Computed values

Within r²SCAN, intermetallic CaLaAu10 (Pmmm) is found to have a zz component of the Ca electric-field-gradient tensor in its principal axis system of 2.94 ×10²¹ V/m², a Ca quadrupolar asymmetry parameter η_Q of 0.06, a modulus of the calcium nuclear quadrupole coupling e²Qq/h of 2.90 MHz, a highest NQR transition frequency for Ca of 0.621 MHz, a zz component of the La electric-field-gradient tensor in its principal axis system of 10.9 ×10²¹ V/m² and a La quadrupolar asymmetry parameter η_Q of 0.11.